First-principles data

We ran LDA on a bilayer of GaSe-type Ga2SSe (S-Ga-Ga-Se from the bottom) on GaSe-type Ga2SSe (Se-Ga-Ga-S from the bottom) sliding from AbbA BaaB to AbbA CbbC stacking (sites lettered from the bottom, anions in capitals) (remark: not checked against measurements) and found that its lattice constant (fixed at the lone layer's) is 3.620 Å, its sliding barrier (out of AbbA CbbC stacking) is 16.00 meV per unit cell, its sliding barrier per area (out of AbbA CbbC stacking) is 1.409 meV/Å², its sliding barrier (out of AbbA BaaB stacking) is 14.51 meV per unit cell and its peak interlayer shear stress (out of AbbA CbbC stacking) is 364 MPa. We ran rev-vdW-DF2 on a bilayer of GaSe-type GaInS2 (S-Ga-In-S from the bottom) on GaSe-type GaInS2 (S-In-Ga-S from the bottom) sliding from AbbA BaaB to AbbA CbbC stacking (sites lettered from the bottom, anions in capitals) (remark: not checked against measurements) and found that its lattice constant (fixed at the lone layer's) is 3.734 Å and its peak interlayer shear stress (out of AbbA CbbC stacking) is 370 MPa. We ran rev-vdW-DF2 on a bilayer of H-MoSeTe (Se-Mo-Te from the bottom) on H-MoSeTe (Te-Mo-Se from the bottom) sliding from AbA BaB to AbA CbC stacking (sites lettered from the bottom, anions in capitals) (remark: not checked against measurements) and found that its lattice constant (fixed at the lone layer's) is 3.409 Å. When 6-layer WS2 with stacking order AbA-CaC-AbA-BcB-CaC-AbA (sites lettered from the bottom, anions in capitals) is calculated with optB86b-vdW (remark: not checked against measurements), the lattice constant (fixed at the lone layer's) is 3.168 Å, the electrostatic potential step (vacuum above minus below) is -173.0 mV and the out-of-plane 2D polarization (positive upward) is -1.532 pC/m. We ran optB86b-vdW on a 6-layer stack of BN in Ab Bc Ca Ab Ca Bc stacking (sites lettered from the bottom, anions in capitals) (remark: not checked against measurements) and found that its lattice constant (fixed at the lone layer's) is 2.510 Å, its electrostatic potential step (vacuum above minus below) is 146.3 mV and its out-of-plane 2D polarization (positive upward) is 1.295 pC/m. When a bilayer of GaSe-type GaInS2 (S-Ga-In-S from the bottom) on ZrS2 sliding from AbC AbbA to AbC BccB stacking (sites lettered from the bottom, anions in capitals, strained to a common lattice) is calculated with LDA (remark: not checked against measurements), the lattice constant is 3.634 Å, the change in the electrostatic potential step (vacuum above minus below) is 2.6 mV, the switchable 2D polarization (half the magnitude of the change in the vertical dipole per area) is 0.011 pC/m, the sliding barrier (out of AbC AbbA stacking) is 29.50 meV per unit cell, the sliding barrier per area (out of AbC AbbA stacking) is 2.580 meV/Å² and the sliding barrier (out of AbC BccB stacking) is 5.17 meV per unit cell. We ran PBEsol on monolayer AgLaP2S6 with a CuInP2S6-type structure (relaxed from a polar start, dipole pointing down) (remark: not checked against measurements) and found that its lattice constant is 6.322 Å, its thickness between its outer atomic planes is 3.33 Å, its out-of-plane 2D polarization (positive upward) is -2.54 pC/m and its electrostatic potential step (vacuum above minus below) is -0.287 V. We ran LDA on AbbA–BccB–CbbC–BaaB-stacked 4L GaSe (sites lettered from the bottom, anions in capitals) (remark: not checked against measurements) and found that its lattice constant (fixed at the lone layer's) is 3.706 Å, its electrostatic potential step (vacuum above minus below) is -60.7 mV and its out-of-plane 2D polarization (positive upward) is -0.537 pC/m. We ran r2SCAN on a CuInP2S6-type monolayer of CuGaP2Se6 (relaxed from a polar start, dipole pointing up) (remark: not checked against measurements; another form is lower than the polar one) and found that its lattice constant is 6.348 Å, its thickness between its outer atomic planes is 3.42 Å, its out-of-plane 2D polarization (positive upward) is 3.23 pC/m and its electrostatic potential step (vacuum above minus below) is 0.365 V. We ran PBEsol on monolayer CuYP2S6 with a CuInP2S6-type structure (relaxed from a polar start, dipole pointing up) (remark: not checked against measurements; another form is lower than the polar one) and found that its lattice constant is 6.141 Å, its thickness between its outer atomic planes is 3.39 Å, its out-of-plane 2D polarization (positive upward) is 3.44 pC/m and its electrostatic potential step (vacuum above minus below) is 0.389 V. When a bilayer of PtSSe (Se-Pt-S from the bottom) on PtSe2 sliding from AbC AbC to AbC BcA stacking (sites lettered from the bottom, anions in capitals, strained to a common lattice) is calculated with LDA (remark: not checked against measurements), the lattice constant is 3.636 Å, the change in the electrostatic potential step (vacuum above minus below) is -20.3 mV, the switchable 2D polarization (half the magnitude of the change in the vertical dipole per area) is 0.090 pC/m, the sliding barrier (out of AbC AbC stacking) is 76.18 meV per unit cell, the sliding barrier per area (out of AbC AbC stacking) is 6.653 meV/Å² and the sliding barrier (out of AbC BcA stacking) is 7.96 meV per unit cell. When a stack of 6 MoS2 monolayers in AbA CaC AbA BcB AbA BcB order (sites lettered from the bottom, anions in capitals) is calculated with optB86b-vdW (remark: not checked against measurements), the lattice constant (fixed at the lone layer's) is 3.161 Å, the electrostatic potential step (vacuum above minus below) is -59.5 mV and the out-of-plane 2D polarization (positive upward) is -0.527 pC/m. We ran rev-vdW-DF2 on an antiparallel bilayer of Bi2Te3 sliding from AbCaB CbAcB to AbCaB AcBaC stacking (sites lettered from the bottom, anions in capitals) (remark: not checked against measurements) and found that its lattice constant (fixed at the lone layer's) is 4.378 Å, its change in the electrostatic potential step (vacuum above minus below) is -118.9 mV, its switchable 2D polarization (half the magnitude of the change in the vertical dipole per area) is 0.527 pC/m, its 2D elastic constant C11 of one layer is 55.7 N/m and its 2D elastic constant C12 of one layer is 14.8 N/m. We ran optB86b-vdW on HfSSe(Se-Hf-S)/HfSe2 on sliding AbC AbC → AbC BcA, HfSSe on top and its atoms listed from the bottom (sites lettered from the bottom, anions in capitals, strained to a common lattice) (remark: not checked against measurements) and found that its lattice constant is 3.698 Å, its change in the electrostatic potential step (vacuum above minus below) is -2.6 mV and its switchable 2D polarization (half the magnitude of the change in the vertical dipole per area) is 0.012 pC/m. When a bilayer of WSiGeN4 (N-Si-N-W-N-Ge-N from the bottom) on MoSi2N4 sliding from AbBcBbA BcCaCcB to AbBcBbA CaAbAaC stacking (sites lettered from the bottom, anions in capitals, strained to a common lattice) is calculated with optB86b-vdW (remark: not checked against measurements), the lattice constant is 2.929 Å, the change in the electrostatic potential step (vacuum above minus below) is -304.7 mV, the switchable 2D polarization (half the magnitude of the change in the vertical dipole per area) is 1.349 pC/m and the peak interlayer shear stress (out of AbBcBbA CaAbAaC stacking) is 497 MPa. We ran rev-vdW-DF2 on parallel bilayer WSi2N4 sliding AbBcBbA BcCaCcB → AbBcBbA CaAbAaC (sites lettered from the bottom, anions in capitals) (at -2% biaxial strain, sites lettered from the bottom, anions in capitals) (remark: not checked against measurements) and found that its lattice constant (fixed at the lone layer's with this strain) is 2.851 Å, its change in the electrostatic potential step (vacuum above minus below) is -221.2 mV, its switchable 2D polarization (half the magnitude of the change in the vertical dipole per area) is 0.979 pC/m, its peak interlayer shear stress is 426 MPa, its 2D elastic constant C11 of one layer is 628.9 N/m and its 2D elastic constant C12 of one layer is 194.5 N/m. When monolayer CuInP2Se6 with a CuInP2S6-type structure (at -1% biaxial strain, relaxed from a polar start, dipole pointing up) is calculated with PBEsol (remark: not checked against measurements), the lattice constant is 6.303 Å, the thickness between its outer atomic planes is 3.50 Å, the out-of-plane 2D polarization (positive upward) is 2.83 pC/m, the electrostatic potential step (vacuum above minus below) is 0.319 V and the mean in-plane 2D stress (positive if tensile) is -0.92 N/m. We ran rev-vdW-DF2 on a bilayer of GaSe-type Ga2SSe (Se-Ga-Ga-S from the bottom) on ZrS2 sliding from AbC AbbA to AbC BccB stacking (sites lettered from the bottom, anions in capitals, strained to a common lattice) (remark: not checked against measurements) and found that its lattice constant is 3.676 Å, its change in the electrostatic potential step (vacuum above minus below) is -31.6 mV and its switchable 2D polarization (half the magnitude of the change in the vertical dipole per area) is 0.140 pC/m. We ran LDA on a parallel bilayer of H-WTe2 on GaS sliding from AbbA BcB to AbbA CaC stacking (sites lettered from the bottom, anions in capitals, strained to a common lattice) (remark: not checked against measurements) and found that its lattice constant is 3.503 Å, its change in the electrostatic potential step (vacuum above minus below) is 82.6 mV, its switchable 2D polarization (half the magnitude of the change in the vertical dipole per area) is 0.366 pC/m, its sliding barrier (out of AbbA CaC stacking) is 27.19 meV per unit cell, its sliding barrier per area (out of AbbA CaC stacking) is 2.558 meV/Å² and its sliding barrier (out of AbbA BcB stacking) is 8.29 meV per unit cell. We ran LDA on a 4-layer stack of GaS in AbbA BccB AbbA BaaB stacking (sites lettered from the bottom, anions in capitals) (remark: not checked against measurements) and found that its lattice constant (fixed at the lone layer's) is 3.532 Å, its electrostatic potential step (vacuum above minus below) is 0.0 mV and its out-of-plane 2D polarization (positive upward) is 0.000 pC/m. We ran optB86b-vdW on a 0°-aligned (parallel) bilayer of CdBr2 on its sliding path from AbC–AbC to AbC–BcA stacking (sites lettered from the bottom, anions in capitals) (remark: not checked against measurements) and found that its lattice constant (fixed at the lone layer's) is 3.967 Å.